Calculated properties

Calculations on 1T-TiTe<sub>2</sub> with rev-vdW-DF2 yield a density of 6.32 g/cm³, an energy above competing phases of -29 meV/atom and a states at Fermi level of 0.51 per eV per atom. In the lab, TiTe2 (P-3m1) shows a density of 6.26 g/cm³ (CdI2 type, X-ray diffraction).
With r2SCAN+rVV10, we obtain for K<sub>3</sub>VSe<sub>4</sub> (space group P2<sub>1</sub>2<sub>1</sub>2<sub>1</sub>) a density of 3.25 g/cm³, an energy above competing phases of 55 meV/atom and a cohesive energy of 3.51 eV/atom.
Calculations on RaGe<sub>4</sub>O<sub>9</sub> (space group Pna2<sub>1</sub>) with r2SCAN meta-GGA yield a density of 5.53 g/cm³, an energy above competing phases of 14 meV/atom and a cohesive energy of 5.11 eV/atom.
Calculations on Pd<sub>9</sub>Ge<sub>2</sub>Te<sub>6</sub> (space group Cm) with r2SCAN meta-GGA yield a density of 8.43 g/cm³, a cohesive energy of 3.79 eV/atom and a states at Fermi level of 0.376 per eV per atom.
With r2SCAN meta-GGA, we obtain for Sr<sub>3</sub>Nb<sub>6</sub>Cl<sub>2</sub>F<sub>18</sub> (space group P-3m1) a density of 4.31 g/cm³ and a cohesive energy of 5.35 eV/atom.
Calculations on UN (space group R-3m) with r2SCAN meta-GGA yield a density of 14.14 g/cm³, an energy above competing phases of -113 meV/atom, a cohesive energy of 6.64 eV/atom and a states at Fermi level of 0.60 per eV per atom. In experiments on UN (Fm-3m), the cohesive energy is 1286 kJ/mol (heats of formation). In experiments on UN (phase not stated), the density is 14.3 g/cm³ (298 K, cubic).
With r2SCAN meta-GGA, we obtain for KPd<sub>5</sub> (space group P6/mmm) a density of 8.52 g/cm³, a cohesive energy of 3.51 eV/atom and a states at Fermi level of 0.872 per eV per atom.
With r2SCAN meta-GGA, we obtain for KZr<sub>2</sub>O<sub>2</sub>N (space group P6<sub>3</sub>/mmc) a density of 5.49 g/cm³, an energy above competing phases of 60 meV/atom, a cohesive energy of 6.25 eV/atom and a states at Fermi level of 0.24 per eV per atom.